Calculated properties

PBEsol gives Ti3Co2Si3 [Cmcm, No. 63] a density of states within about 0.4 eV of the Fermi energy of 0.789 states/eV per atom. HSE06 predicts that Y2OsNiGe4 [Amm2, No. 38] has a volume of 18.5 Å3/atom. r2SCAN predicts that Pt2P [P4/mmm, No. 123] has a theoretical density of 14.68 g/cm^3, an average distance from each atom to its closest neighbor of 2.512 Å, a lattice constant a of 3.825 Å, a c of 3.256 Å and an average distance from the Pt site to its 4 nearest neighbors of 2.512 Å. r²SCAN50 predicts that Ba2SiO4 (barium orthosilicate) [P21/m, No. 11] ((100) in-plane biaxial strain of -1.2%) has a theoretical smallest direct gap of 9.250 eV. r²SCAN+D3(BJ)-ATM predicts that ZrTi3B2 [P-1, No. 2] (biaxially strained by +1.5% in the (100) plane, cell otherwise fixed) has a density of states within about 0.4 eV of the Fermi energy of 0.710 states/eV per atom, an E_strained − E_unstrained of 7.102 meV/atom and a mean in-plane stress σ∥ (positive = tensile) of 5.252 GPa. LDA gives BiNO2F6 [Cmmm, No. 65] (remark: doubtful: it relaxed to a cell whose proportions differ from the given one's by over 8%) an electron effective mass of 0.68 m_e. r²SCAN+D3(BJ) predicts that SrAg2Te2 [P-3m1] has a ΔEf of -0.85 eV per atom. r2SCAN predicts that Ru3CuCo3 [R3m, No. 160] has a density of states within about 0.2 eV of the Fermi energy of 0.961 states/eV per atom, a spin polarization ratio near the Fermi energy of 1.78 % and a largest on-site spin moment of 2.039 μ_B. HSE06 predicts that CuFeCoSnGe [Pmma, No. 51] (↑↑ spin arrangement) has a largest on-site spin moment of 2.740 μ_B. AM05 predicts that Hf3Pt [Cmcm, No. 63] has a density of states within about 0.2 eV of the Fermi energy of 1.159 states/eV per atom. PBEsol gives RuFeP4 [P2/m, No. 10] a ΔEf of -0.67 eV per atom. r2SCAN predicts that MgCdHgSe3 [C2221, No. 20] has a polycrystalline shear wave velocity of 1.653 km s⁻¹ and a θD from elastic constants of 182.1 K. optB88-vdW predicts that AuAlBrI3 [P1, No. 1] has an electron effective mass of 0.35 m_e. r²SCAN+D3(BJ)-ATM predicts that C7H8Cl2O4 [C2] (at 2 GPa) (remark: doubtful) has a hole effective mass (harmonic mean over directions) of 7.671 m_e. MACE-MPA-0+D3(BJ) (machine-learned potential) gives GaScN2 [P-3m1, No. 164] a volume of 12.0 Å3/atom. rVV10 gives CH4N2O [P21/c] a volume of 8.9 Å3/atom.